Calculations on MeCHO adsorbed on Si0.5Ge0.5(100)-(2×1), with one H on each dimer atom (coverage 0.82 per nm², reacted: C2H5O (with H from the surface, on Si)) with HSE06-D3//r2SCAN+rVV10 (remark: not checked against measurements; one random arrangement of the alloy; other products may be lower) yield a ΔE_ads, reactive, from the gas phase (exothermic < 0) of -1.88 eV.
Calculations on tBuCOOH adsorbed on amorphous SiO2 with 2.1 OSiMe3 and 2.1 OH per nm² (coverage 0.69 per nm², reacted: C6H13O2 (with CH3 from the surface, on Si)) with RPBE-D3//r2SCAN+rVV10 (remark: not checked against measurements; one small patch, and a learned potential made the glass; the surface is metastable, as it has a lower form; other products may be lower) yield a ΔE_ads, reactive, from the gas phase (exothermic < 0) of -0.84 eV.
Calculations on SiHCl3 on amorphous InGaZnO4 with 6.9 OH/nm² (coverage 0.86 per nm², reacted: split into SiHCl2 (on O) and Cl (on Ga), 1 Si-Cl bond opened) with ωB97M-V//r2SCAN+rVV10 (remark: not checked against measurements; one small patch, and a learned potential made the glass; the surface is metastable, as it has a lower form; other products may be lower) yield a ΔE_ads, reactive, from the gas phase (exothermic < 0) of -2.28 eV.
Calculations on F2 on the Si(100)-(2×1):F surface, one F on every dimer atom (coverage 0.85 per nm², reacted: split into 2 × F (on Si), 1 F-F bond opened) with ωB97M-V//r2SCAN+rVV10 (remark: not checked against measurements; other products may be lower) yield a ΔE_ads, reactive, from the gas phase (exothermic < 0) of -8.64 eV.
Calculations on AlEt3 adsorbed on bare Co(0001) (coverage 1.19 per nm², reacted: split into AlC4H10 (on Co) and C2H5 (on Co), 1 Al-C bond opened) with vdW-DF2 (remark: the same calculation in r2SCAN+rVV10 missed its lab check; counts from the monomer, though the vapour can be largely dimers; other products may be lower) yield a ΔE_ads, reactive, from the gas phase (exothermic < 0) of -0.76 eV.
Calculations on acetic acid on the clean GaN(10-10) surface (coverage 1.01 per nm², reacted: split into C2H3O2 (on Ga) and H (on N), 1 O-H bond opened) with ωB97M-V//r2SCAN+rVV10 (remark: not checked against measurements; other products may be lower) yield a ΔE_ads, reactive, from the gas phase (exothermic < 0) of -3.76 eV.
With HSE06-D3//r2SCAN+rVV10, we obtain for HF on clean monoclinic HfO2(-111) (coverage 0.76 per nm², reacted: split into F (on Hf) and H (on O), 1 F-H bond opened) (remark: not checked against measurements) a ΔE_ads, reactive, from the gas phase (exothermic < 0) of -2.11 eV.
Calculations on SiMe3Cl adsorbed on bare bixbyite Y2O3(111) (coverage 0.52 per nm², reacted: split into SiC3H9 (on O and Y) and Cl (on Y), 1 Si-Cl bond opened) with ωB97M-V//r2SCAN+rVV10 (remark: not checked against measurements; other products may be lower) yield a ΔE_ads, reactive, from the gas phase (exothermic < 0) of -3.94 eV.
Calculations on acetylacetone (enol) adsorbed on hydroxylated β-Ga2O3(010), with 5.8 terminal OH and 5.8 bridging OH per nm² (coverage 0.73 per nm², reacted: split into C5H7O2 (on Ga) and H (on O), 1 O-H bond opened) with rev-vdW-DF2//r2SCAN+rVV10 (remark: not checked against measurements; other products may be lower) yield a ΔE_ads, reactive, from the gas phase (exothermic < 0) of -0.97 eV.
Calculations on MoCl5 on clean monoclinic ZrO2(-111) (coverage 0.75 per nm², reacted: split into MoCl4 (on O and Zr) and Cl (on Zr), 1 Mo-Cl bond opened) with rev-vdW-DF2//r2SCAN+rVV10 (remark: not checked against measurements; other products may be lower) yield a ΔE_ads, reactive, from the gas phase (exothermic < 0) of -3.20 eV.
With HSE06-D3//r2SCAN+rVV10, we obtain for HI adsorbed on bare anatase TiO2(101) (coverage 0.86 per nm², reacted: split into I (on Ti) and H (on O), 1 I-H bond opened) (remark: not checked against measurements; other products may be lower) a ΔE_ads, reactive, from the gas phase (exothermic < 0) of -1.23 eV.
Calculations on CF2 on the Ge(100)-(2×1):Cl surface, one Cl on every dimer atom (coverage 0.78 per nm², reacted: its C on 2 Ge, inserted into a surface bond, and in the surface 1 Ge-Ge bond opened) with HSE06-D3//r2SCAN+rVV10 (remark: not checked against measurements; other products may be lower) yield a ΔE_ads, reactive, from the gas phase (exothermic < 0) of -1.84 eV.
With HSE06-D3//r2SCAN+rVV10, we obtain for SiCl4 adsorbed on hydroxylated α-Al2O3(0001), with 5.1 terminal OH and 5.1 bridging OH per nm² (coverage 0.73 per nm², reacted: split into SiOHCl3 (with OH from the surface, unbound) and Cl (on Al), 1 Si-Cl bond opened) (remark: not checked against measurements; other products may be lower) a ΔE_ads, reactive, from the gas phase (exothermic < 0) of -1.49 eV.
With vdW-DF2, we obtain for (benzene)(1,3-cyclohexadiene)ruthenium adsorbed on Mo(110), with half a layer of O in threefold hollows (2×1) (coverage 0.89 per nm², reacted: split into RuC6H8 (on Mo and O) and C6H6 (unbound), 6 Ru-C bonds opened) (remark: not checked against measurements; other products may be lower) a ΔE_ads, reactive, from the gas phase (exothermic < 0) of -2.29 eV.
With rev-vdW-DF2//r2SCAN+rVV10, we obtain for Si(nPr)(OMe)3 adsorbed on bare α-MoO3(010) (coverage 0.77 per nm², reacted: split into SiC3H9O3 (on Mo and O) and C3H7O (with O from the surface, unbound), 1 Si-C bond opened) (remark: not checked against measurements; other products may be lower) a ΔE_ads, reactive, from the gas phase (exothermic < 0) of -0.91 eV.
With RPBE-D3//r2SCAN+rVV10, we obtain for MeCHO adsorbed on amorphous Si3N4 with 4.3 NH2 and 4.3 NH per nm² (coverage 0.86 per nm², reacted: its O on 1 Si, 1 of its C on 1 N, inserted into a surface bond, and in the surface 1 Si-N bond opened) (remark: not checked against measurements; one small patch, and a learned potential made the glass; the surface is metastable, as it has a lower form; other products may be lower) a ΔE_ads, reactive, from the gas phase (exothermic < 0) of -1.21 eV.
With rev-vdW-DF2//r2SCAN+rVV10, we obtain for Si2Cl6 on the pristine bixbyite In2O3 (111) surface (coverage 0.56 per nm², reacted: split into SiOCl3 (with O from the surface, unbound), Cl (on In) and SiCl2 (on O), 1 Si-Si and 1 Si-Cl bonds opened) (remark: not checked against measurements; electrons probably enter the slab's conduction band, so it's sensitive to the cell and method; other products may be lower) a ΔE_ads, reactive, from the gas phase (exothermic < 0) of -4.87 eV.
With rev-vdW-DF2, we obtain for PH3 on clean Ir(111) (coverage 0.98 per nm², reacted: split into PH2 (on Ir) and H (on Ir), 1 P-H bond opened) (remark: the same calculation in r2SCAN+rVV10 missed its lab check; other products may be lower) a ΔE_ads, reactive, from the gas phase (exothermic < 0) of -2.40 eV.
Calculations on PH3 adsorbed on the W(110)(2×1)-O surface with O in threefold hollows at 1/2 ML (coverage 0.88 per nm², reacted: split into PH2 (on W) and H (on W), 1 P-H bond opened) with RPBE (remark: not checked against measurements; other products may be lower) yield a ΔE_ads, reactive, from the gas phase (exothermic < 0) of -1.08 eV.
With rev-vdW-DF2, we obtain for GaEt3 adsorbed on bare Ru(0001) (coverage 0.99 per nm², reacted: split into GaC2H5 (on Ru) and 2 × C2H5 (on Ru), 2 Ga-C bonds opened) (remark: the same calculation in r2SCAN+rVV10 missed its lab check; other products may be lower) a ΔE_ads, reactive, from the gas phase (exothermic < 0) of -3.21 eV.